When aqueous HF2⁻ + SiF3-NHSiH3 (nitride cluster model), fourth transition state of Si-N bond cleavage (2 further explicit waters, etchant at 1 mol/L, associative path; at this point: Si-N breaks) is calculated with B3LYP-D4/C-PCM, the Si(central)–N(leaving) bond length is 3.206 Å and the magnitude of the imaginary vibrational frequency is 72 cm⁻¹.

When CH3CH2CH2CH3 adspecies on the Al termination of Ni2Al3(10-11) is calculated with rev-vdW-DF2 (remark: this method missed its lab check), the binding energy to the surface (negative if bound) is -0.39 eV and the formation energy w.r.t. CH4(g) + H2(g) is 1.56 eV.

When vacancy-mediated migration of Os in molybdenum phosphide (P-6m2, hexagonal) (substitutional on the P site, paired with a P vacancy, chemical potentials limited by the elemental phases or spontaneous vacancy formation, competing compounds neglected) is calculated with r²SCAN (remark: this method missed its lab check; an upper bound; diffusion in real samples may be far faster), the Q with thermal equilibrium vacancies (Mo-rich limit) is 3.07 eV and the Q with thermal equilibrium vacancies (P-rich limit) is 4.49 eV.

We ran HSE06 ΔSCF on r2SCAN geometries on a C vacancy paired with a Mg-for-Si substitution in 4H-silicon carbide (4H polytype, charge -2, on the C site with 4 Si at 1.88 to 1.90 Å and the Si site with 4 C at 1.88 to 1.89 Å, atom: Mg with 3 C at 2.10 to 2.16 Å, part of the defect) (remark: such values missed their lab check, which had only other elements; the frozen core may make Mg's shifts 10 to 20% too large) and found that its Mg 2p core-level shift with respect to Mg_Si in the -2 charge state is 0.92 eV.

When Si dangling bond back-bonded to two Si and one O near the HfO2/Si(001) interface (0.6 Å into the Si from interface 2, the lower (001) face of Si against HfO2, total charge 0, reaction: Si-H + HF → Si-F + H2) is calculated with r2SCAN + harmonic transition-state theory (remark: one path at one site in one model; only H's modes are counted; no tunnelling; not checked against measurements), the forward kinetic isotope effect, kH/kD, at 125 °C is 2.1, the forward kinetic isotope effect, kH/kD, at 400 °C is 1.7, the KIE (kH/kD) of the reverse reaction at 125 °C is 1.6 and the KIE (kH/kD) of the reverse reaction at 400 °C is 1.7.

We ran r²SCAN on layered hexagonal (held flat) GaN with Cr on 16.7% of the cation sites (stress-free, one quasi-random Ga40Cr8N48 cell) (remark: not checked against measurements) and found that its ΔE vs. wurtzite (B4) is 345.2 meV per formula unit.

We ran PBEsol ΔSCF on r2SCAN+rVV10 geometries on a surface O atom (bonded to 3 La, and to Al of the adsorbate; 0.7 Å below the adsorbate-free surface's top heavy atom) beside the adsorbed product of the step O-H* + AlMe2Cl → O-AlMeCl* + CH4 on hydroxylated hexagonal La2O3(0001) surface at a coverage of 10.0 OH nm⁻² (adsorption density 0.83 nm⁻²) (remark: its lab check passed, but had no case like this; one of several forms of this termination; the surface is metastable, as it has a lower form; the product may have lower forms; a little less sure, as it converged slowly) and found that its binding energy Eb of the oxygen 1s level with respect to the vacuum level of the surface without adsorbates (calibrated to one measured line) is 533.06 eV.

When a Ga atom (bonded to 4 O; 2.97 Å from the defect) at interstitial H (charge -1; as H on metal; nearest metals In at 1.9 Å, In at 1.9 Å, In at 2.8 Å, Ga at 3.0 Å and Ga at 3.1 Å) in amorphous oxide with a metal composition of In:Ga:Zn = 2:3:1 is calculated with LAK on r2SCAN geometries (remark: such values missed their lab check; a learned potential made the glass; usually not the lowest form at this charge; includes a lasting rearrangement of the glass), the ⁷¹Ga quadrupolar coupling constant C_Q is -14.2 MHz.